DFT results

With r²SCAN, we obtain for crystalline Au on amorphous HfO2 with 4.5 O/nm² between them (remark: a learned potential made the glass; this method failed its lab check) a gate electrode EWF of 6.744 eV. Calculations on crystalline Mg3Mo on amorphous ZrO2 with r²SCAN (remark: a learned potential made the glass; this method failed its lab check) yield a gate electrode EWF of 3.539 eV. With r²SCAN, we obtain for HfO2 with a Ca3Fe metal gate (remark: a learned potential made the glass; this method failed a lab check: effective work function on HfO₂) a gate electrode EWF of 3.321 eV. Calculations on Al2O3 with a crystalline V3Nb metal gate with r²SCAN (remark: a learned potential made the glass; this method failed its lab check) yield a gate electrode EWF of 3.925 eV. Calculations on crystalline Mo3Ta on amorphous HfSiO4 with 4.5 O/nm² between them with r²SCAN (remark: a learned potential made the glass; this method failed its lab check) yield a gate electrode EWF of 4.389 eV. Calculations on ZrO2 with a largely disordered CaRu metal gate, with 4.5 O/nm² at the interface with r²SCAN (remark: a learned potential made the glass; this method failed its lab check) yield a gate electrode EWF of 3.393 eV. With r²SCAN, we obtain for HfO2 with a Hf3Pb metal gate (remark: a learned potential made the glass; this method failed a lab check: effective work function on HfO₂) a gate electrode EWF of 3.501 eV. Calculations on Al2O3 with a crystalline HfC metal gate with r²SCAN (remark: a learned potential made the glass; this method failed its lab check) yield a gate electrode EWF of 4.339 eV.